First-principles data

At the r²SCAN level, tetragonal PtCuAgAu [P4mm, no. 99] shows an electrons per atom (filled shells, Pt 5d) of 9.2, a band centre from the Fermi level (filled shells, Pt 5d) of -2.70 eV, an electrons per atom (filled shells, Cu 3d) of 9.8, a band centre from the Fermi level (filled shells, Cu 3d) of -2.38 eV, an electrons per atom (filled shells, Ag 4d) of 9.8 and a band centre from the Fermi level (filled shells, Ag 4d) of -4.45 eV. According to r²SCAN+rVV10, monoclinic C6H6ClNO2 [P21/c, no. 14] has an electrons per atom (filled shells, N 2p) of 3.5, a band centre from the valence band top (filled shells, N 2p) of -5.97 eV, an electrons per atom (filled shells, Cl 3p) of 5.1 and a band centre from the valence band top (filled shells, Cl 3p) of -3.75 eV. According to r²SCAN, Pd3PtZn4 [Pmmm] has an electrons per atom (filled shells, Pd 4d) of 9.6, a band centre from the Fermi level (filled shells, Pd 4d) of -3.34 eV, an electrons per atom (filled shells, Pt 5d) of 9.3, a band centre from the Fermi level (filled shells, Pt 5d) of -3.62 eV, an electrons per atom (filled shells, Zn 3d) of 10 and a band centre from the Fermi level (filled shells, Zn 3d) of -7.54 eV. At the r²SCAN level, orthorhombic InTa2S4 [Imm2, no. 44] shows an electrons per atom (filled shells, In 5s) of 1.7, a band centre from the Fermi level (filled shells, In 5s) of -3.60 eV, an electrons per atom (filled shells, In 5p) of 1.1, an electrons per atom (filled shells, Ta 5d) of 3.9, an electrons per atom (filled shells, S 3p) of 4.5 and a band centre from the Fermi level (filled shells, S 3p) of -3.78 eV. According to r²SCAN+U+rVV10, C14H28CoN2O12 [P-1] has an electrons per atom (filled shells, N 2p) of 3.6, a band centre from the valence band top (filled shells, N 2p) of -4.82 eV, an electrons per atom (filled shells, H 1s) of 0.5, a band centre from the valence band top (filled shells, H 1s) of -6.59 eV, an electrons per atom (filled shells, Co 3d) of 7.2 and a band centre from the valence band top (filled shells, Co 3d) of -2.08 eV. According to r²SCAN, Hf3Au2Ga4 [C2/m] has an electrons per atom (filled shells, Hf 5d) of 3.1, a band centre from the Fermi level (filled shells, Hf 5d) of -2.58 eV, an electrons per atom (filled shells, Au 5d) of 9.4, a band centre from the Fermi level (filled shells, Au 5d) of -5.74 eV, an electrons per atom (filled shells, Ga 4s) of 1.0 and a band centre from the Fermi level (filled shells, Ga 4s) of -7.57 eV. At the r²SCAN+rVV10 level, monoclinic C18H16O2 [P21/c, no. 14] shows an electrons per atom (filled shells, C 2p) of 2.8, a band centre from the valence band top (filled shells, C 2p) of -5.03 eV, an electrons per atom (filled shells, H 1s) of 0.7, a band centre from the valence band top (filled shells, H 1s) of -5.67 eV, an electrons per atom (filled shells, O 2p) of 4.6 and a band centre from the valence band top (filled shells, O 2p) of -4.03 eV. At the r²SCAN+rVV10 level, monoclinic CuS2Cl [P21/c, no. 14] shows an electrons per atom (filled shells, Cu 3d) of 9.7, a band centre from the valence band top (filled shells, Cu 3d) of -1.73 eV, an electrons per atom (filled shells, S 3p) of 4.1, an electrons per atom (filled shells, Cl 3p) of 5.6 and a band centre from the valence band top (filled shells, Cl 3p) of -3.00 eV. According to r²SCAN+rVV10, RbTl2ZrI8 [P-1] has an electrons per atom (filled shells, Rb 4p) of 6.0, a band centre from the Fermi level (filled shells, Rb 4p) of -11.33 eV, an electrons per atom (filled shells, Tl 6s) of 2.0, a band centre from the Fermi level (filled shells, Tl 6s) of -4.89 eV, an electrons per atom (filled shells, Tl 6p) of 1.0 and an electrons per atom (filled shells, Zr 4d) of 2.6. At the r²SCAN level, Ca3PuHf2N6 [C2/m] shows an electrons per atom (filled shells, N 2p) of 4.3 and a band centre from the valence band top (filled shells, N 2p) of -2.82 eV. At the r²SCAN+U level, NiAlIrO6 [P-31c] shows an electrons per atom (filled shells, Ni 3d) of 8.1, a band centre from the Fermi level (filled shells, Ni 3d) of -3.00 eV, an electrons per atom (filled shells, Al 3p) of 0.6, a band centre from the Fermi level (filled shells, Al 3p) of -4.99 eV, an electrons per atom (filled shells, Ir 5d) of 6.0 and a band centre from the Fermi level (filled shells, Ir 5d) of -5.43 eV. According to r²SCAN, rhombohedral Sc4AuZnGa2 [R-3m, no. 166] has an electrons per atom (filled shells, Sc 3d) of 1.9, a band centre from the Fermi level (filled shells, Sc 3d) of -2.07 eV, an electrons per atom (filled shells, Au 5d) of 9.5, a band centre from the Fermi level (filled shells, Au 5d) of -5.34 eV, an electrons per atom (filled shells, Zn 3d) of 9.9 and a band centre from the Fermi level (filled shells, Zn 3d) of -7.54 eV.